Task: estimate the r2SCAN result for MoYS3 (space group R-3, rhombohedral).
Answer: net magnetization 0.00 Bohr magnetons per atom

Task: estimate the r2SCAN result for Nb11AuSr8Tl4O40 (space group P4/m, tetragonal).
Answer: net magnetization 0.00 Bohr magnetons per atom

Task: estimate the r2SCAN+rVV10 result for In4Na5I9 (space group I4/mmm, tetragonal).
Answer: net magnetization 0.00 Bohr magnetons per atom

Q: What does r2SCAN give for ReWVNb3B4 (space group Pm, monoclinic)?
A: The net magnetization is 0.00 Bohr magnetons per atom.

Q: What does r2SCAN give for Ta3Se2 (space group I4/mmm, tetragonal)?
A: The net magnetization is 0.00 Bohr magnetons per atom.

Task: estimate the r2SCAN result for PdTlSi (space group P213).
Answer: net magnetization 0.00 Bohr magnetons per atom

Task: estimate the r2SCAN result for CrIn36Mg3N40 (space group Pm, monoclinic).
Answer: net magnetization 0.00 Bohr magnetons per atom

Task: estimate the r2SCAN result for Ta2TiLu2Si4 (space group P21, monoclinic).
Answer: net magnetization 0.00 Bohr magnetons per atom

Task: estimate the r2SCAN+rVV10 result for Cu2SrGeSe4 (space group I222, orthorhombic).
Answer: net magnetization 0.00 Bohr magnetons per atom

Q: What does r2SCAN give for SnTiF6 (space group P-43m, cubic)?
A: The net magnetization is 0.00 Bohr magnetons per atom.

Q: What does r2SCAN give for Sc3HoSe (space group Pbcm, orthorhombic) (remark: 4f moments left out; the magnetic order is undecided)?
A: The net magnetization is 0.00 Bohr magnetons per atom.

Q: What does r2SCAN give for CsBa2AlO4 (space group P213)?
A: The net magnetization is 0.00 Bohr magnetons per atom.

Q: What does PBE0 give for LiBa7Ca8O32 (space group P1, triclinic) (remark: the magnetic order is undecided)?
A: The net magnetization is 0.02 Bohr magnetons per atom.

Task: estimate the r2SCAN result for PaSnGe (space group Cmcm).
Answer: net magnetization 0.00 Bohr magnetons per atom

Task: estimate the r2SCAN+D4 result for GaLaC6 (space group P6/mmm, hexagonal).
Answer: net magnetization 0.00 Bohr magnetons per atom

Task: estimate the r2SCAN result for InSm3S6 (space group Pnnm, orthorhombic) (remark: 4f moments left out).
Answer: net magnetization 0.00 Bohr magnetons per atom